r2SCAN+rVV10 gives a C atom (bonded to 3 H and C) of intact adsorbed Pt(MeCp)Me3 on 0.25 ML O(fcc)/Ir(111)-(2×2) (surface coverage 0.98 nm⁻²) a shortest bond length C-H of 1.09 Å, a longest bond length C-H of 1.10 Å, a bond length C-C of 1.48 Å and a height above the adsorbate-free surface's top heavy atom of 2.9 Å.

r2SCAN+rVV10 predicts that a C atom (bonded to 2 H, C and Ga; one of 3 alike) of intact adsorbed GaEt3 on silicon (100) surface (2×1) whose dimers each carry one hydrogen atom and one OH group, with all the groups on the same side of the row (surface coverage 0.85 nm⁻²) has a shortest bond length C-H of 1.09 Å, a longest bond length C-H of 1.10 Å, a bond length C-C of 1.53 Å, a bond length C-Ga of 1.99 Å and a height above the adsorbate-free surface's top heavy atom of 1.1 Å.

r2SCAN+rVV10 predicts that a C atom (bonded to 3 H and C) of intact adsorbed EtI on pristine TiN(100) (surface coverage 0.86 nm⁻²) has a shortest bond length C-H of 1.09 Å, a longest bond length C-H of 1.10 Å, a bond length C-C of 1.51 Å and a height above the adsorbate-free surface's top heavy atom of 3.3 Å.

r2SCAN+rVV10 gives a C atom (in a molecule with no bond to the surface; bonded to 3 H and N; one of 8 alike) of intact adsorbed Sn(NMe2)4 on amorphous SiO2 with a surface OH density of 4.1 nm⁻² (surface coverage 0.69 nm⁻²) (remark: one small patch, and a learned potential made the glass; the surface is metastable, as it has a lower form; at best metastable, as a reacted form is lower) a shortest bond length C-H of 1.09 Å, a longest bond length C-H of 1.10 Å, a bond length C-N of 1.45 Å and a height above the adsorbate-free surface's top heavy atom of 3.0 Å.

r2SCAN+rVV10 predicts that a C atom (bonded to 3 H and C) of intact adsorbed EtOH on clean (100) surface of copper (surface coverage 0.99 nm⁻²) has a shortest bond length C-H of 1.09 Å, a longest bond length C-H of 1.10 Å, a bond length C-C of 1.50 Å and a height above the adsorbate-free surface's top heavy atom of 3.3 Å.

r2SCAN+rVV10 gives a C atom (in C4H10Ga; bonded to 3 H and C; one of 2 alike) of reacted GaEt3 (split into C4H10Ga (on O) and C2H5 (on Ga)) on clean amorphous InGaZnO4 surface (surface coverage 0.86 nm⁻²) (remark: one small patch, and a learned potential made the glass; other products may be lower) a shortest bond length C-H of 1.09 Å, a longest bond length C-H of 1.10 Å, a bond length C-C of 1.53 Å and a height above the adsorbate-free surface's top heavy atom of 1.1 Å.

r2SCAN+rVV10 predicts that a C atom (bonded to 3 H and N; 1.5 Å above the adsorbate-free surface's top heavy atom) of intact adsorbed Sn(NMe2)4 on 0.25 ML O(hcp)/Ru(0001)-(2×2) (surface coverage 0.99 nm⁻²) (remark: at best metastable, as a reacted form is lower; a bond of the surface opens) has a shortest bond length C-H of 1.09 Å, a longest bond length C-H of 1.11 Å and a bond length C-N of 1.46 Å.

r2SCAN+rVV10 gives a C atom (bonded to 3 H and C; one of 3 alike) of intact adsorbed GaEt3 on (-111)-oriented monoclinic HfO2 after surface hydroxylation (2.3 × 10¹⁴ terminal and 2.3 × 10¹⁴ bridging OH groups/cm²) (surface coverage 0.76 nm⁻²) a shortest bond length C-H of 1.09 Å, a longest bond length C-H of 1.10 Å, a bond length C-C of 1.53 Å and a height above the adsorbate-free surface's top heavy atom of 1.9 Å.

r2SCAN+rVV10 gives a C atom (bonded to 3 H and C; 0.6 Å above the adsorbate-free surface's top heavy atom) of intact adsorbed acetylacetone (enol) on amorphous Al2O3 with a surface OH density of 7.2 nm⁻² (surface coverage 0.90 nm⁻²) (remark: one small patch, and a learned potential made the glass; the surface is metastable, as it has a lower form) a shortest bond length C-H of 1.09 Å, a longest bond length C-H of 1.10 Å and a bond length C-C of 1.48 Å.

r2SCAN+rVV10 gives a C atom (in C2H6N; bonded to 3 H and N; one of 2 alike) of reacted Ta(NMe2)5 (split into C8H24N4Ta (on Mo) and C2H6N (on Mo)) on clean (110) surface of molybdenum (surface coverage 0.89 nm⁻²) (remark: other products may be lower) a shortest bond length C-H of 1.09 Å, a longest bond length C-H of 1.10 Å, a bond length C-N of 1.46 Å and a height above the adsorbate-free surface's top heavy atom of 2.7 Å.

r2SCAN+rVV10 predicts that a C atom (in C2H3O2; bonded to 3 H and C) of reacted acetic acid (split into C2H3O2 (on La) and H (on O)) on clean (0001) surface of hexagonal La2O3 (surface coverage 0.83 nm⁻²) (remark: other products may be lower) has a shortest bond length C-H of 1.09 Å, a longest bond length C-H of 1.10 Å, a bond length C-C of 1.51 Å and a height above the adsorbate-free surface's top heavy atom of 2.9 Å.

r2SCAN+rVV10 predicts that a C atom (bonded to 3 H and C; one of 3 alike) of intact adsorbed AlEt3 on pristine RuAl(110) (surface coverage 1.00 nm⁻²) has a shortest bond length C-H of 1.09 Å, a longest bond length C-H of 1.13 Å, a bond length C-C of 1.52 Å and a height above the adsorbate-free surface's top heavy atom of 2.9 Å.

r2SCAN+rVV10 gives a C atom (in C2H5S; bonded to 2 H, C and S) of reacted EtSH (split into C2H5S (on Si) and H (on Si)) on clean NiSi(010) (Pnma setting, b the shortest axis) (surface coverage 0.89 nm⁻²) (remark: the thin slab distorts; the surface is metastable, as it has a lower form; other products may be lower) a shortest bond length C-H of 1.09 Å, a longest bond length C-H of 1.10 Å, a bond length C-C of 1.51 Å, a bond length C-S of 1.83 Å and a height above the adsorbate-free surface's top heavy atom of 2.7 Å.

r2SCAN+rVV10 predicts that a C atom (in C8H24N4Ta; bonded to 3 H and N; one of 7 alike) of reacted Ta(NMe2)5 (split into C8H24N4Ta (on Si and Ti) and C2H6N (on Ti)) on bare C54-phase TiSi2(001) (surface coverage 0.64 nm⁻²) (remark: the thin slab distorts; the surface is metastable, as it has a lower form; other products may be lower) has a shortest bond length C-H of 1.09 Å, a longest bond length C-H of 1.10 Å, a bond length C-N of 1.47 Å and a height above the adsorbate-free surface's top heavy atom of 3.0 Å.

r2SCAN+rVV10 gives a C atom (in C4H10Al; bonded to 2 H, C and Al; one of 2 alike) of the adsorbed product of the step N-H* + AlEt3 → N-AlEt2* + C2H6 on β-Si3N4 (0001) with surface densities of 6.0 nm⁻² for NH2 and 6.0 nm⁻² for NH (surface coverage 0.67 nm⁻²) (remark: the product may have lower forms) a shortest bond length C-H of 1.09 Å, a longest bond length C-H of 1.10 Å, a bond length C-C of 1.53 Å, a bond length C-Al of 2.00 Å and a height above the adsorbate-free surface's top heavy atom of 1.3 Å.

r2SCAN+rVV10 predicts that a C atom (in C2H3O2; bonded to 3 H and C) of reacted acetic acid (split into C2H3O2 (on Zr) and H (on O)) on hydroxylated monoclinic ZrO2(-111), with 4.5 bridging OH per nm² (coverage 0.75 per nm²) (remark: other products may be lower) has a shortest bond length C-H of 1.09 Å, a longest bond length C-H of 1.10 Å, a bond length C-C of 1.51 Å and a height above the adsorbate-free surface's top heavy atom of 1.4 Å.